Computed values

When the point defect I_i in Ni3Al (space group Pm-3m) (most stable site, I takes a site of Al and pushes that atom out, I next to 12 Ni, one Al atom moved from its own site to a site of Ni, host Ni displaced off the lattice sites, I taken from HI with release of H2) is calculated with r2SCAN (remark: not checked against measurements; run without spin, though r2SCAN would give the crystal moments; the lowest interstitial has a host atom off its site, which may take a high barrier to reach; in the undisturbed crystal it would dissolve less, bind to vacancies much more strongly and perhaps move faster; the small cell strains the interstitial, raising its energy), the solution energy (without zero-point energy) is 6.58 eV and the solution energy (with zero-point energy) is 6.60 eV. When Sr_i in a-SiBCN:H (8% H) (charge state q = +2, electron chemical potential at midgap, average over the cells' most stable sites) is calculated with PBEsol on r²SCAN geometries (remark: not checked against measurements; the glass is a bond-switching model; the guest binds to a flaw of the glass in some cells; the glass settled further in some cells), the solution energy (against bulk Sr) is -1.97 eV and the solution energy (against a free Sr atom) is -3.78 eV. We ran optB86b-vdW on r²SCAN geometries on Li on Mo's site in MoP (space group P-6m2) (rich limits set by the pure elements or spontaneous vacancies, ignoring other compounds) (remark: not checked against measurements) and found that its solution energy (Mo-rich, Li from bulk Li) is 1.06 eV and its solution energy (P-rich, Li from bulk Li) is -0.31 eV. When Ni_i in amorphous TiSi2O6 (charge state q = +3, electron chemical potential at midgap, average over the cells' most stable sites) is calculated with DD-PBE0 on r²SCAN geometries (remark: not checked against measurements; a learned potential made the glass; the glass settled further in some cells; charge or spin leaves the guest in some cells; an electronic state is unsure), the solution energy (against a free Ni atom) is -1.41 eV.